compound & case & functional & remark & change from the bulk in the spacing between cation layers 1 and 2 (counted from the polarization's positive face) [%] \\
\hline
a free-standing (111) film of 2 cation layers cut from polar orthorhombic (Pca21) ZrO2 & polar axis c, with 4 × (O replaced by 2 F) on each face per 46 Å² cell, faces named by its polarization as cut & r2SCAN+rVV10 & not checked against measurements; the film left that phase as it relaxed, and what it became depends on the search; the phase may yet survive in DFT & 10.9 \\